Compound  Space group  Case  Method  Closest silicon–sulfur distance, charge state +4 [Å]  Closest silicon–sulfur distance, charge state +2 [Å]  Closest silicon–sulfur distance, charge state 0 [Å]  Closest silicon–sulfur distance, charge state -2 [Å]
Ge4Se3S  P-1  interstitial Si, an ordered alloy  hybrid DFT (HSE06)  2.14  2.14  2.15  2.12